* Ge4Sn (I-4m2): GFN1-xTB (tight binding) C44 33.34 GPa, Poisson's ratio from the Hill-averaged bulk and shear moduli 0.320, Vickers hardness (empirical model) 4.175 GPa, polycrystalline longitudinal sound velocity 4.452 km/s, transverse sound velocity v$_t$ of the polycrystalline aggregate 2.291 km/s, Θ$_D$ (elastic) 258.5 K
* NiCuAl (F-43m): GGA-PBE C44 10.55 GPa
* AlYN$_2$ (R$\bar{3}$m): PET-MAD-S 1.6 (machine-learned potential) C44 131.7 GPa, Poisson's ratio from the Hill-averaged bulk and shear moduli 0.248, polycrystalline longitudinal sound velocity 7.987 km/s, transverse sound velocity v$_t$ of the polycrystalline aggregate 4.624 km/s, Θ$_D$ (elastic) 678.6 K
* NiHfGe (F$\bar{4}$3m): GGA-PBEsol C44 92.68 GPa, Poisson's ratio from the Hill-averaged bulk and shear moduli 0.262, polycrystalline longitudinal sound velocity 5.145 km/s, transverse sound velocity v$_t$ of the polycrystalline aggregate 2.922 km/s, Θ$_D$ (elastic) 381.9 K
* Ta$_2$Ti$_3$ (P3m1): PET-OMAD-S (machine-learned potential) C44 24.49 GPa
* wurtzite HgS (P63mc): Stillinger-Weber (force field) C44 21.88 GPa, Poisson's ratio from the Hill-averaged bulk and shear moduli 0.342, polycrystalline longitudinal sound velocity 3.623 km/s, transverse sound velocity v$_t$ of the polycrystalline aggregate 1.776 km/s, Θ$_D$ (elastic) 202.7 K [experiment: HgS (cinnabar, P3121): longitudinal speed of sound = 2.4 km/s, transverse speed of sound = 1.27 km/s; HgS (phase not stated): Debye temperature = 152 K (calorimetric, extrapolated to 0 K)]
* NiCoRuSi$_6$ (P3m1): PET-OMat-S (machine-learned potential) C44 47.96 GPa
* Sn$_2$NiPd (P$\bar{3}$m1): SevenNet-0 (machine-learned potential) C44 33.61 GPa, Poisson's ratio from the Hill-averaged bulk and shear moduli 0.423, polycrystalline longitudinal sound velocity 3.877 km/s, transverse sound velocity v$_t$ of the polycrystalline aggregate 1.415 km/s, Θ$_D$ (elastic) 178.5 K
* ordered Fe$_3$AlSn$_{0.5}$Si$_{1.5}$ (P3m1): PET-OMat-S (machine-learned potential) C44 66.92 GPa
* NaLi5As2 (P3m1): PET-OMat-S+D3(BJ) (machine-learned potential) C44 22.84 GPa, Poisson's ratio from the Hill-averaged bulk and shear moduli 0.174, polycrystalline longitudinal sound velocity 5.411 km/s, transverse sound velocity v$_t$ of the polycrystalline aggregate 3.401 km/s, Θ$_D$ (elastic) 439.7 K
* MoTaC$_2$ (P4/mmm): SevenNet-0 (machine-learned potential) C44 45.42 GPa, Poisson's ratio from the Hill-averaged bulk and shear moduli 0.397, polycrystalline longitudinal sound velocity 5.826 km/s, transverse sound velocity v$_t$ of the polycrystalline aggregate 2.405 km/s, Θ$_D$ (elastic) 365.2 K
* ZrSiC$_2$ (P6$_3$mc): PET-OMat-S (machine-learned potential) C44 25.82 GPa, Poisson's ratio from the Hill-averaged bulk and shear moduli 0.344, polycrystalline longitudinal sound velocity 7.134 km/s, transverse sound velocity v$_t$ of the polycrystalline aggregate 3.475 km/s, Θ$_D$ (elastic) 487.4 K
* PbLi$_3$ (Fm$\bar{3}$m), at the lattice parameters of Li$_3$Ga: GGA-PBE C44 41.58 GPa, Poisson's ratio from the Hill-averaged bulk and shear moduli 0.281, polycrystalline longitudinal sound velocity 3.638 km/s, transverse sound velocity v$_t$ of the polycrystalline aggregate 2.008 km/s, Θ$_D$ (elastic) 263.1 K
* InS (indium monosulfide) (P$\bar{6}$m2): PET-OMat-S+D3(BJ) (machine-learned potential) C44 11.49 GPa, Poisson's ratio from the Hill-averaged bulk and shear moduli 0.249
* Fe2RuNi (P4/mmm): PET-OMat-S (machine-learned potential) (remark: not the ground state) C44 98.14 GPa, Poisson's ratio from the Hill-averaged bulk and shear moduli 0.354
* Mn2Fe3PdNi4 (P4mm): SevenNet-0 (machine-learned potential) C44 76.63 GPa, Poisson's ratio from the Hill-averaged bulk and shear moduli 0.315, polycrystalline longitudinal sound velocity 4.943 km/s, transverse sound velocity v$_t$ of the polycrystalline aggregate 2.567 km/s, Θ$_D$ (elastic) 373.6 K